When the transition state of the gas-phase reaction CoCp(CO) + HOSiH2OSiH2OH → CoH(OSiH2OSiH2OH)Cp(CO) (singlet path; second reactant: a molecular model of a pair of neighbouring silanols; surface modeled: silica) is calculated with ωB97X-D3(BJ), the unsigned imaginary frequency νi is 1201 cm-1 and the sum of Hirshfeld charges on the atoms of the first reactant is 0.21 e.

When the transition state for H2O + cyclo[OSiH2OSiH2OSiH2] → HOSiH2OSiH2OSiH2OH in the gas phase (singlet path; second reactant: a molecular model of a siloxane ring of three Si; surface modeled: silica) is calculated with ωB97X-D3(BJ), the unsigned imaginary frequency νi is 671 cm-1 and the sum of Hirshfeld charges on the atoms of the first reactant is 0.02 e.